We ran DFT (r2SCAN) on Cu substituting for Rh at the Σ3 (112)[1-10] symmetric tilt grain boundary in CsCl-type RhAl (most stable site, one solute atom per 0.87 nm²) and found that its minimum Cu-Al distance from the solute is 2.52 Å, its minimum Cu-Rh distance from the solute is 2.65 Å, its Bader charge of solute Cu is -0.75 e and its Cu solute Voronoi volume is 13.7 Å³.